Computed values

formula  space group  case  method  remark  result
CdHg3Zn3Te7  #160  biaxial ε∥ = +2.4%, (0001) plane  r²SCAN  -  strain normal to the (0001) plane -1.622 %
MoRh  #38  -  r²SCAN  -  density of states within about 0.4 eV of the Fermi level 0.770 states/eV per atom
RuNiAl2  #123  -  GGA-PBEsol  -  volume 12.5 Å³ per atom
BaGa2Te4  Cccm  -  DFT-LDA  -  calculated smallest direct gap 0.607 eV
HgMnSeTe  #156  -  HSE  doubtful: it includes the strain energy of another functional's geometry  formation energy -0.54 eV per atom
AuScO2  #166  -  r²SCAN  -  elastic Debye temperature 324.4 K
TlPbBr3  #62  -  evGW0@PBEsol  -  calculated smallest direct gap 3.806 eV
RbCrTe2O8  #147  -  GGA-PBEsol  -  volume 16.8 Å³ per atom
ZrNbGaC  #187  33% unlike-species pairs, P-6m2 ordering  r2SCAN+rVV10  -  volume 15.4 Å³ per atom
1T-titanium diselenide  #164  [1-100] axis strained uniaxially by -0.75%  vdW-DF  -  density of states within about 0.2 eV of the Fermi level 0.281 states/eV per atom; mean Fermi velocity 2.823 10⁵ m/s; energy relative to the unstrained cell 0.455 meV/atom; uniaxial stress, positive in tension -0.739 GPa
Y3RhAgPdGa3  #174  [11-20] axis strained uniaxially by +1.5%  r2SCAN+D3(BJ)  -  volume 19.5 Å³ per atom
Ti2VPtN  #123  -  PET-OMAD-S (machine-learned potential)  without LO-TO splitting  highest zone-center phonon 741 cm⁻¹
C10H7Sb3  #2  -  DFT-LDA  doubtful: it includes the strain energy of another functional's geometry  formation energy 0.40 eV per atom
RhNiAl2  #225  -  GGA-PBEsol  -  volume 12.6 Å³ per atom
Sn2Ge3SSe4  #160  biaxial ε∥ = +1.2%, (10-10) plane  GGA-PBEsol  -  energy relative to the unstrained cell 1.546 meV/atom; mean in-plane stress, positive in tension 0.937 GPa
Co2Ni3Pt5Cu6  P1  P1 order with 47% unlike pairs  EAM (force field)  -  energy relative to the P1 order with 59% unlike pairs 27.48 meV/atom